First-principles data

Al2In6Ba (P4/mmm)
functional: r2SCAN
volume: 26.7 Å^3/atom